At the r²SCAN+rVV10 with HSE06 band edges level, BaMg2As2 (0001) covered by Ga2AsP (100) [zincblende (110)] shows a valence band offset Ev(Ga2AsP) − Ev(BaMg2As2) of 0.27 eV and a conduction band offset Ec(Ga2AsP) − Ec(BaMg2As2) of 0.46 eV. At the r²SCAN+rVV10 with HSE06 band edges level, Pbcn BiVO4(010) on I41/a CaWO4(001) shows a valence band offset Ev(BiVO4) − Ev(CaWO4) of 0.76 eV and a conduction band offset Ec(BiVO4) − Ec(CaWO4) of -1.27 eV. According to r²SCAN with HSE06 band edges, the PdCu/AlGaSb2 (001) contact (remark: this method failed its lab check) has an n-type barrier height of 0.55 eV and a p-type barrier height of 0.30 eV. According to r²SCAN+rVV10, a LaRu2 (111)/LiO (0001) stack (remark: this method failed a lab check: work of separation) has a work of separation of 5.31 J m⁻². At the r²SCAN+rVV10 with HSE06 band edges level, InAs (110) covered by KErS2 (10-14) (remark: 4f levels left out) shows a valence band offset Ev(KErS2) − Ev(InAs) of -1.29 eV and a conduction band offset Ec(KErS2) − Ec(InAs) of 1.61 eV. At the r²SCAN+rVV10 with HSE06 band edges level, ThIr5 (0001) on top of Sr2Ge (100) (remark: this method failed a lab check: a barrier's change between two metals on one substrate) shows an n-type barrier height of 0.48 eV and a p-type barrier height of 0.31 eV. At the a dielectric-dependent hybrid + spin-orbit coupling level, the La0.5Bi0.5Al0.5Sc0.5O3/KNbO3 heterojunction, (001) orientation, at the in-plane lattice constant of KNbO3 (remark: this method failed a lab check: barrier for electrons) shows a conduction band offset Ec(KNbO3) − Ec(La0.5Bi0.5Al0.5Sc0.5O3) of -1.602 eV. According to r²SCAN with HSE06 band edges, RhBi on GaN(000-1) (remark: this method failed its lab check) has an n-type barrier height of 2.05 eV and a p-type barrier height of 1.11 eV. At the r²SCAN+rVV10 level, a ZrSi (010)/SrSn2As2 (0001) stack shows a work of separation of 0.89 J m⁻², a minimum distance across the interface d_min of 2.78 angstrom and a work function difference (ZrSi minus SrSn2As2) of 0.77 eV. At the r²SCAN+rVV10 level, Pnnm CuSe2(101) on I-42d MgGeAs2(001) shows a minimum distance across the interface d_min of 2.38 angstrom and a dipole-induced potential shift at the interface of 0.00 eV. According to r²SCAN+rVV10, Cmcm VB(010) on I-42d AgGaSe2(101) (remark: this method failed a lab check: work of separation) has a work of separation of 2.47 J m⁻². According to r²SCAN+rVV10, a TiW (110) [bcc (110)]/CdZnTe2 (100) [zincblende (110)] stack has a minimum distance across the interface d_min of 2.58 angstrom and a dipole-induced potential shift at the interface of 0.73 eV. At the DFT-r2SCAN level, the CaMg2/diamond (111) contact shows a specific interfacial energy of 2.94 J m⁻². At the r²SCAN with HSE06 band edges level, the LaCu2/Si (001) contact (remark: this method failed its lab check) shows an n-type barrier height of 0.11 eV and a p-type barrier height of 1.01 eV. According to r²SCAN+rVV10 with HSE06 band edges, PdSi (111) on top of Th3Sb4 (110) (remark: this method failed a lab check: a barrier's change between two metals on one substrate) has an n-type barrier height of -0.10 eV and a p-type barrier height of 0.24 eV. At the r²SCAN+rVV10 level, ZrS2 monolayer supported on W (111) (remark: the sheet didn't stay whole) shows an unrelaxed work of adhesion of 2.585 J m⁻², a sheet-to-surface distance of 1.627 angstrom, a WF of the contact of 4.202 eV and a vacuum level with the sheet relative to that without it of 0.991 eV. According to r²SCAN+rVV10, an AsS2 (100)/AlF3 (0001) stack has a work of separation of 0.22 J m⁻², a minimum distance across the interface d_min of 2.37 angstrom and a dipole-induced potential shift at the interface of -1.99 eV. According to r²SCAN+rVV10 with HSE06 band edges, h-BN monolayer supported on Cr (110) has an n-type barrier height of 1.904 eV and a p-type barrier height of 3.717 eV. According to r²SCAN+rVV10 with HSE06 band edges, monolayer GeSe on Co(0001) (remark: the sheet didn't stay whole; this method failed a lab check: a barrier's change between two contacts, against spectra) has an n-type barrier height of 0.972 eV and a p-type barrier height of 0.898 eV. At the r²SCAN+rVV10 with HSE06 band edges level, RuAl (110) on top of Gd3Ga5O12 (110) (remark: this method failed a lab check: a barrier's change between two metals on one substrate; 4f levels left out) shows an n-type barrier height of 1.38 eV and a p-type barrier height of 3.82 eV. At the DFT-r2SCAN level, the NbPt2/GaAs (001) contact shows a specific interfacial energy of 1.10 J m⁻². According to r²SCAN+rVV10 with HSE06 band edges, CoSi (100) on top of SrTiN2 (001) (remark: this method failed a lab check: a barrier's change between two metals on one substrate) has an n-type barrier height of 0.69 eV and a p-type barrier height of 1.22 eV. According to r²SCAN+rVV10, a ScAl3N4 (010) [wurtzite (11-20)]/ZrCl2 (0001) stack has a work of separation of 0.32 J m⁻², a minimum distance across the interface d_min of 2.80 angstrom and a dipole-induced potential shift at the interface of 0.18 eV. At the r²SCAN with HSE06 band edges level, the PdGa5/GaAs (110) contact (remark: this method failed its lab check) shows an n-type barrier height of 0.86 eV and a p-type barrier height of 0.36 eV. According to r²SCAN+rVV10, Pm-3m Ti3AlN(111) on C2/c CaGa4O7(110) has a minimum distance across the interface d_min of 1.91 angstrom and a dipole-induced potential shift at the interface of 0.98 eV. At the r²SCAN with HSE06 band edges level, Gd on GaSb(110) (remark: this method failed a lab check: a barrier's change between two contacts on one III–V crystal; this method failed a lab check: a barrier's change between two nitrides or other such compounds on Si or Ge; 4f levels left out) shows an n-type barrier height of 0.39 eV and a p-type barrier height of 0.15 eV. At the r²SCAN+rVV10 level, a film of Nb (110) on MoSi-terminated Mo5Si3 (110) (W5Si3 type) (remark: this method failed its lab check) shows a work of separation of 4.55 J m⁻², a work of adhesion Wad (at most 2γ_metal) of 4.55 J m⁻² and a Young's contact angle of 33 degrees. Experiment gives the interface of Ge with InP a conduction band offset of 0.04 eV (Ge's edge is the higher, (110) face, amorphous Ge on InP(110), photoemission). According to r²SCAN+rVV10, InP (110) covered by Ge (110) (remark: this method missed its lab check) has a conduction band offset Ec(Ge) − Ec(InP) of 0.10 eV. At the r²SCAN+rVV10 with HSE06 band edges level, SiTe2 (0001) on top of AlAs (110) (remark: this method failed a lab check: a barrier's change between two metals on one substrate) shows an n-type barrier height of 1.03 eV and a p-type barrier height of 0.95 eV. At the HSE06 + spin-orbit coupling level, the In0.375Al0.25Ga0.375As/In0.75Ga0.25As0.25P0.75 heterojunction, (110) orientation, at the in-plane lattice constant of InP shows a conduction band offset Ec(In0.75Ga0.25As0.25P0.75) − Ec(In0.375Al0.25Ga0.375As) of -0.038 eV, a valence band offset Ev(In0.375Al0.25Ga0.375As) − Ev(In0.75Ga0.25As0.25P0.75) of 0.192 eV, a computed Eg(In0.375Al0.25Ga0.375As) of 0.955 eV and a computed Eg(In0.75Ga0.25As0.25P0.75) of 1.110 eV. According to DFT-r2SCAN, the AgZn/SiGe (001) contact has a specific interfacial energy of 0.85 J m⁻². According to r²SCAN+rVV10, an InTe (111)/Ag3AsS4 (010) stack (remark: this method failed a lab check: work of separation) has a work of separation of 0.74 J m⁻².